First-principles data

Compound & Symmetry & Theory & Remark & Result \\
\hline
monoclinic O₅SrTlV & C2/c & r2SCAN & - & formation energy -2.32 eV per atom \\
trigonal Na₂O₉Ti₄ & P-3c1 & r2SCAN & - & volume 11.4 Å³ per atom \\
orthorhombic CrO₃Pm & Pnma & r2SCAN & 4f moments left out & net magnetic moment 0.00 μB per atom \\
Hg4Cd30Te & P3 & r2SCAN+rVV10 & - & mean surface energy of the equilibrium shape 0.44 J/m²; share of the equilibrium shape on its main form of face 55 %; flatness of the equilibrium shape 2.26; elongation of the equilibrium shape 1; formation energy of a 5 nm particle 0.092 eV per atom \\